DFT results

At the r²SCAN level, amorphous WN with one W atom replaced by Sn (site-averaged) (remark: not checked against measurements; a learned potential made the glass; sites were chosen for an easy hop of the host's atom) shows a barrier to hop into a neighbouring W vacancy of 0.30 eV.
At the r²SCAN level, K on W's site in amorphous WN (mean over sites) (remark: not checked against measurements; a learned potential made the glass; only 1 site gave a value; sites were chosen for an easy hop of the host's atom) shows a barrier to hop into a neighbouring W vacancy of 0.31 eV and an activation energy of the vacancy hop relative to W's own (barrier difference less binding) of -0.78 eV.
According to PBEsol on r2SCAN geometries, B on W's site in amorphous W2N (mean over sites) (remark: not checked against measurements; a learned potential made the glass; some hops end in hardly any well; some hops don't start from their lowest state; sites were chosen for an easy hop of the host's atom) has a barrier to hop into a neighbouring W vacancy of 1.64 eV.
According to RPBE on r2SCAN geometries, Si on W's site in amorphous WN (mean over sites) (remark: not checked against measurements; a learned potential made the glass; some hops don't start from their lowest state; sites were chosen for an easy hop of the host's atom) has a barrier to hop into a neighbouring W vacancy of 0.48 eV.
At the RPBE on r2SCAN geometries level, Zr on W's site in amorphous W2N (mean over sites) (remark: not checked against measurements; a learned potential made the glass; some hops end in hardly any well; some hops don't start from their lowest state; sites were chosen for an easy hop of the host's atom) shows a barrier to hop into a neighbouring W vacancy of 0.70 eV.
At the PBEsol on r2SCAN geometries level, Pd on W's site in amorphous WN (mean over sites) (remark: not checked against measurements; a learned potential made the glass; some hops don't start from their lowest state; sites were chosen for an easy hop of the host's atom) shows a barrier to hop into a neighbouring W vacancy of 0.16 eV.
According to r²SCAN, amorphous W<sub>36</sub>Si<sub>14</sub>N<sub>50</sub> with one W atom replaced by Ru (site-averaged) (remark: not checked against measurements; a learned potential made the glass; other atoms move most in some hops; the glass settled further at some sites; sites were chosen for an easy hop of the host's atom) has a barrier to hop into a neighbouring W vacancy of 1.12 eV.
According to RPBE on r2SCAN geometries, amorphous W<sub>36</sub>Si<sub>14</sub>N<sub>50</sub> with one W atom replaced by Rh (site-averaged) (remark: not checked against measurements; a learned potential made the glass; other atoms move most in some hops; the glass settled further at some sites; sites were chosen for an easy hop of the host's atom) has a barrier to hop into a neighbouring W vacancy of 0.95 eV.
According to r²SCAN, amorphous WSi<sub>2</sub> with one W atom replaced by Al (site-averaged) (remark: not checked against measurements; a learned potential made the glass; sites were chosen for an easy hop of the host's atom) has a barrier to hop into a neighbouring W vacancy of 0.79 eV.
At the PBEsol on r2SCAN geometries level, amorphous WN with one W atom replaced by Ta (site-averaged) (remark: not checked against measurements; a learned potential made the glass; sites were chosen for an easy hop of the host's atom) shows a barrier to hop into a neighbouring W vacancy of 0.99 eV.
According to RPBE on r2SCAN geometries, Ag on W's site in amorphous WSi2 (mean over sites) (remark: not checked against measurements; a learned potential made the glass; other atoms move most in some hops; some hops end in hardly any well; sites were chosen for an easy hop of the host's atom) has a barrier to hop into a neighbouring W vacancy of 0.66 eV.
At the PBEsol on r2SCAN geometries level, amorphous W<sub>39</sub>Si<sub>23</sub>N<sub>38</sub> with one W atom replaced by Rh (site-averaged) (remark: not checked against measurements; a learned potential made the glass; sites were chosen for an easy hop of the host's atom) shows a barrier to hop into a neighbouring W vacancy of 1.23 eV.